{"compound": "H3PO4-induced splitting of the Si–N bond in a water-solvated silicon nitride cluster (Si(NHSiH3)3-NH2)", "system": "3 further explicit waters, etchant at 1 mol/L, associative path", "method": "ωB97M-V/SMD//B3LYP-D4", "remark": "this method missed its lab check", "G(product complex) − G(separated reactants) at 25 °C [kJ/mol]": -79.2}
{"compound": "H3O⁺-assisted In–P bond oxidation by H2O2 in aqueous solution for the In(OH)2(H2O)-PH2 cluster model of InP", "system": "3 further explicit waters, etchant at 1 mol/L, its parts already together, multistep oxidation", "method": "ωB97M-V/SMD//B3LYP-D4", "remark": "this method missed its lab check; includes the metal's uptake of water; the metal may hold too few waters", "G(product complex) − G(separated reactants) at 25 °C [kJ/mol]": -367.2}
{"compound": "Ge–Ge bond scission by OH⁻ in water for the germanium model cluster Ge(GeH3)(OH)2–GeH3", "system": "3 further explicit waters, etchant at 1 mol/L, associative path", "method": "ωB97M-V/C-PCM//B3LYP-D4", "remark": "this method missed its lab check", "G(product complex) − G(separated reactants) at 25 °C [kJ/mol]": -2.4}
{"compound": "aqueous cleavage of the Si-Si bond of Si(NH2)3-SiH3 (a cluster model of silicon-rich nitride) by HF", "system": "3 further explicit waters, etchant at 1 mol/L, associative path", "method": "PBE0-D3(BJ)/SMD//B3LYP-D4", "remark": "this method missed its lab check", "G(product complex) − G(separated reactants) at 25 °C [kJ/mol]": -133.5}
{"compound": "the aqueous cleavage of the Si-O bond of Si(OSiH3)3-OH (a cluster model of SiO2) by HF2⁻", "system": "3 further explicit waters, etchant at 1 mol/L, associative path", "method": "LC-ωPBE-D3(BJ)/SMD//B3LYP-D4", "remark": "this method missed its lab check", "G(product complex) − G(separated reactants) at 25 °C [kJ/mol]": 10.4}
{"compound": "Si–Si bond scission by OH⁻ in water for the silicon model cluster Si(SiH3)(OH)2–SiH3", "system": "3 further explicit waters, etchant at 1 mol/L, associative path", "method": "ωB97M-V/SMD//B3LYP-D4", "remark": "this method missed its lab check", "G(product complex) − G(separated reactants) at 25 °C [kJ/mol]": -125.6}
{"compound": "the aqueous cleavage of the Si-N bond of Si(NHSiH3)(OH)2-NHSiH3 (a cluster model of silicon nitride) by OH⁻", "system": "3 further explicit waters, etchant at 1 mol/L, associative path", "method": "ωB97M-V/C-PCM//B3LYP-D4", "remark": "this method missed its lab check", "G(product complex) − G(separated reactants) at 25 °C [kJ/mol]": -34.2}
{"compound": "hydrolytic cleavage of the Si–Cl bond in SiCl3-Cl in liquid water", "system": "3 further explicit waters, in pure water, associative path", "method": "ωB97M-V/C-PCM//B3LYP-D4", "remark": "this method missed its lab check", "G(product complex) − G(separated reactants) at 25 °C [kJ/mol]": -26.1}
{"compound": "aqueous cleavage of the Si-Si bond of SiH2-SiH2 in the ring SiH2(SiH2)4 (a cluster model of amorphous silicon) by F⁻", "system": "3 further explicit waters, etchant at 1 mol/L, associative path", "method": "DLPNO-CCSD(T)/CBS//B3LYP-D4 plus ωB97M-V/SMD solvation", "remark": "this method missed its lab check", "G(product complex) − G(separated reactants) at 25 °C [kJ/mol]": -27.5}
{"compound": "aqueous-phase silicon–nitrogen bond scission by two HF in silicon nitride modeled as the Si(NH2)3-NH2 cluster", "system": "3 further explicit waters, etchant at 1 mol/L, its parts already together, associative path", "method": "PBE0-D3(BJ)/SMD//B3LYP-D4", "remark": "this method missed its lab check", "G(product complex) − G(separated reactants) at 25 °C [kJ/mol]": -117.7}
{"compound": "the aqueous cleavage of the Si-N bond of Si(OH)3-NHSiH3 (a cluster model of silicon nitride) by HF2⁻", "system": "3 further explicit waters, etchant at 1 mol/L, associative path", "method": "PBE0-D3(BJ)/SMD//B3LYP-D4", "remark": "this method missed its lab check", "G(product complex) − G(separated reactants) at 25 °C [kJ/mol]": -36.4}
{"compound": "Ti–O bond cleavage in Ti(OH)3-OTi(OH)3 (a cluster model of TiO2) by NH3 in aqueous solution", "system": "3 further explicit waters, etchant at 1 mol/L, a path on which the metal first binds the new group", "method": "PBE0-D3(BJ)/SMD//B3LYP-D4", "remark": "this method missed its lab check; includes the metal's uptake of water; the metal may hold too few waters; forms with a further bridge, which can be much lower, were left out", "G(product complex) − G(separated reactants) at 25 °C [kJ/mol]": 33.6}
{"compound": "Si–Si bond-breaking reaction in H2O solution between the OH⁻ anion and an edge SiH(OH)-Si unit of the H-saturated Si10 cage representing a silicon (100) facet", "system": "3 further explicit waters, etchant at 1 mol/L, associative path", "method": "PBE0-D3(BJ)/SMD//B3LYP-D4", "remark": "this method missed its lab check", "G(product complex) − G(separated reactants) at 25 °C [kJ/mol]": -63.2}
{"compound": "In–As bond cleavage in In(OH)2(H2O)-AsH2 (a cluster model of InAs) by HCl in aqueous solution", "system": "3 further explicit waters, etchant at 1 mol/L, its parts already together, a path on which the metal first binds the new group", "method": "ωB97M-V/C-PCM//B3LYP-D4", "remark": "this method missed its lab check; includes the metal's uptake of water; the metal may hold too few waters", "G(product complex) − G(separated reactants) at 25 °C [kJ/mol]": -20.5}
{"compound": "aqueous cleavage of the Si-N bond of Si(NH2)2F-NHSiH3 (a cluster model of silicon nitride) by H2O2 (keeping its O-O bond)", "system": "3 further explicit waters, etchant at 1 mol/L, associative path", "method": "ωB97M-V/SMD//B3LYP-D4", "remark": "this method missed its lab check", "G(product complex) − G(separated reactants) at 25 °C [kJ/mol]": -31.2}
{"compound": "Si-N cleavage reaction in silicon nitride wet etching by aqueous HF2⁻ (model cluster Si(NHSiH3)2(OH)-NHSiH3)", "system": "3 further explicit waters, etchant at 1 mol/L, associative path", "method": "DLPNO-CCSD(T)/CBS//B3LYP-D4 plus ωB97M-V/SMD solvation", "remark": "this method missed its lab check", "G(product complex) − G(separated reactants) at 25 °C [kJ/mol]": -37.5}
{"compound": "Si–Si bond scission by OH⁻ in water for the silicon model cluster SiH2(OH)–Si(OH)3", "system": "3 further explicit waters, etchant at 1 mol/L, associative path", "method": "LC-ωPBE-D3(BJ)/SMD//B3LYP-D4", "remark": "this method missed its lab check", "G(product complex) − G(separated reactants) at 25 °C [kJ/mol]": -128.7}
{"compound": "OH⁻-mediated Ge–Si bond scission in the SiGe model cluster Ge(OH)3-SiH3 in water", "system": "3 further explicit waters, etchant at 1 mol/L, associative path", "method": "r2SCAN-D4/SMD//B3LYP-D4", "remark": "this method missed its lab check", "G(product complex) − G(separated reactants) at 25 °C [kJ/mol]": -25.6}
{"compound": "H2O2-induced oxidation in water of the Al–Sb linkage in an Al(OH)2(H2O)–SbH2 cluster representing AlSb", "system": "3 further explicit waters, etchant at 1 mol/L, multistep oxidation", "method": "LC-ωPBE-D3(BJ)/SMD//B3LYP-D4", "remark": "this method missed its lab check; includes the metal's uptake of water; the metal may hold too few waters", "G(product complex) − G(separated reactants) at 25 °C [kJ/mol]": -429.9}
{"compound": "Ge–O bond cleavage in Ge(OH)F2-OGe(OH)3 (a cluster model of GeO2) by HF together with H3O⁺ in aqueous solution", "system": "3 further explicit waters, etchant at 1 mol/L, its parts already together, associative path", "method": "r2SCAN-D4/SMD//B3LYP-D4", "remark": "this method missed its lab check", "G(product complex) − G(separated reactants) at 25 °C [kJ/mol]": -5.4}
{"compound": "NH2O⁻-mediated Si–O bond scission in the SiO2 model cluster Si(OSiH3)F2-OSiH3 in water", "system": "3 further explicit waters, etchant at 1 mol/L, associative path", "method": "LC-ωPBE-D3(BJ)/SMD//B3LYP-D4", "remark": "this method missed its lab check", "G(product complex) − G(separated reactants) at 25 °C [kJ/mol]": -35.2}
{"compound": "the aqueous oxidation of the Ge-Si bond of Ge(SiH3)(OH)2-SiH3 (a cluster model of SiGe) by H2O2", "system": "3 further explicit waters, etchant at 1 mol/L, multistep oxidation", "method": "DLPNO-CCSD(T)/CBS//B3LYP-D4 plus ωB97M-V/SMD solvation", "remark": "this method missed its lab check", "G(product complex) − G(separated reactants) at 25 °C [kJ/mol]": -446.3}
{"compound": "hydrolytic cleavage of the silicon–carbon bond in SiF3-CH2SiH3 (a molecular model for SiC or SiCO) by liquid water", "system": "3 further explicit waters, in pure water, associative path", "method": "ωB97M-V/C-PCM//B3LYP-D4", "remark": "this method missed its lab check", "G(product complex) − G(separated reactants) at 25 °C [kJ/mol]": -35.9}
{"compound": "the aqueous cleavage of the In-O bond of In(OH)2(H2O)-OIn(OH)2(H2O) (a cluster model of In2O3) by H2SO4", "system": "3 further explicit waters, etchant at 1 mol/L, its parts already together, a path on which the metal first binds the new group", "method": "PBE0-D3(BJ)/SMD//B3LYP-D4", "remark": "this method missed its lab check; includes the metal's uptake of water; the metal may hold too few waters; forms with a further bridge, which can be much lower, were left out", "G(product complex) − G(separated reactants) at 25 °C [kJ/mol]": -100.2}
{"compound": "the aqueous cleavage of the Si-N bond of Si(OH)3-N(SiH3)2 (a cluster model of silicon nitride) by H2PO4⁻", "system": "3 further explicit waters, etchant at 1 mol/L, associative path", "method": "LC-ωPBE-D3(BJ)/SMD//B3LYP-D4", "remark": "this method missed its lab check", "G(product complex) − G(separated reactants) at 25 °C [kJ/mol]": -16.3}
{"compound": "the aqueous cleavage of the Si-N bond of Si(NHSiH3)2(OH)-NHSiH3 (a cluster model of silicon nitride) by NH2O⁻", "system": "3 further explicit waters, etchant at 1 mol/L, associative path", "method": "r2SCAN-D4/SMD//B3LYP-D4", "remark": "this method missed its lab check", "G(product complex) − G(separated reactants) at 25 °C [kJ/mol]": -29.8}
{"compound": "the aqueous cleavage of the Si-N bond of Si(NH2)2F-NHSiH3 (a cluster model of silicon nitride) by acid hydrolysis with H3O⁺", "system": "no further explicit waters, etchant at 1 mol/L, associative path", "method": "ωB97M-V/SMD//B3LYP-D4", "remark": "this method missed its lab check; with so few waters the separated reactants lie too high, so the etchant seems too reactive", "G(product complex) − G(separated reactants) at 25 °C [kJ/mol]": -83.5}
{"compound": "HF2⁻-mediated Si–C bond scission in the SiCN model cluster Si(NH2)3-CH2SiH3 in water", "system": "3 further explicit waters, etchant at 1 mol/L, associative path", "method": "PBE0-D3(BJ)/SMD//B3LYP-D4", "remark": "this method missed its lab check", "G(product complex) − G(separated reactants) at 25 °C [kJ/mol]": -92.8}
{"compound": "aqueous cleavage of the B-N bond of B(OH)2-NHB(NH2)2 (a cluster model of boron nitride) by HF with H3O⁺", "system": "3 further explicit waters, etchant at 1 mol/L, its parts already together, associative path", "method": "r2SCAN-D4/SMD//B3LYP-D4", "remark": "this method missed its lab check", "G(product complex) − G(separated reactants) at 25 °C [kJ/mol]": -46.8}
{"compound": "the aqueous cleavage of the Si-Si bond of Si(OSiH3)(SiH3)(OH)-SiH3 (a cluster model of silicon with oxygen) by OH⁻", "system": "3 further explicit waters, etchant at 1 mol/L, associative path", "method": "r2SCAN-D4/SMD//B3LYP-D4", "remark": "this method missed its lab check", "G(product complex) − G(separated reactants) at 25 °C [kJ/mol]": -124.4}
{"compound": "aqueous Si-O bond rupture in the SiF3-OSi(NH2)3 cluster model of Si oxynitride with OH⁻ as the etching species", "system": "3 further explicit waters, etchant at 1 mol/L, associative path", "method": "ωB97M-V/C-PCM//B3LYP-D4", "remark": "this method missed its lab check", "G(product complex) − G(separated reactants) at 25 °C [kJ/mol]": -60.7}
{"compound": "Ga–As bond cleavage in Ga(OH)2(H2O)-AsH2 (a cluster model of GaAs) by H2SO4 in aqueous solution", "system": "3 further explicit waters, etchant at 1 mol/L, its parts already together, a path on which the metal first binds the new group", "method": "r2SCAN-D4/SMD//B3LYP-D4", "remark": "this method missed its lab check; includes the metal's uptake of water; the metal may hold too few waters", "G(product complex) − G(separated reactants) at 25 °C [kJ/mol]": -41.0}